First-principles data

At the DFT-PBEsol level, intermetallic MnAgZnIn (space group P4mm) (-0.75% uniaxial strain along [110]) (remark: doubtful: it relaxed to a cell whose proportions differ from the given one's by over 8%) shows a lowest zone-center optical phonon frequency (negative if imaginary) of 76.02 1/cm.
According to hybrid DFT (HSE06), intermetallic Ba₃Al₂Zn (space group P4/mmm) has a lowest zone-center optical phonon frequency (negative if imaginary) of 51.07 1/cm.
At the PET-MAD-S 1.6 (machine-learned potential) level, the cesium magnesium beryllium chloride CsMgBeCl₅ (space group P1) shows a lowest zone-center optical phonon frequency (negative if imaginary) of 40.55 1/cm.
According to DFT-PBEsol, BaCuBiTe3 (space group P21/m) has a lowest zone-center optical phonon frequency (negative if imaginary) of 27.34 1/cm, an average lattice thermal conductivity at 300 K of 0.748 W/(m·K) and a κl,avg (300 K, no isotope scattering) of 0.750 W/(m·K).